| compound | case | functional | remark | Arrhenius activation energy of the reaction from the adsorbed state (250 °C) [eV] | log10 of the prefactor of the reaction from the adsorbed state in s⁻¹ (250 °C) | log10 of the rate constant of the reaction from the adsorbed state in s⁻¹ (250 °C) | log10 of the reverse rate constant in s⁻¹ (250 °C) | log10 of the forward rate per site in s⁻¹, ignoring the reverse reaction (250 °C) |
|---|---|---|---|---|---|---|---|---|
| amorphous SiO2 with 4.1 OH per 100 Å² of surface | reaction O-H* + Ru(tmm)(CO)3 → O-Ru(CO)3(tmm·H)* (Ru(tmm)(CO)3 = tricarbonyl(trimethylenemethane)ruthenium) at a full inhibitor layer of butyltrihydroxysilane (bound by Si(nBu)(OH)3 + H* → SiC4H11O2* + H2O; 2.8 per nm²), less one molecule per cell,, supercell area 1.45 nm², p_gas = 10 Pa | transition-state theory on r2SCAN+rVV10 | not checked against measurements; one patch of a glass that a learned potential made; the slab has a lower form; with estimated vibrations | 0.87 | 11.9 | 3.5 | 4.1 | -4.6 |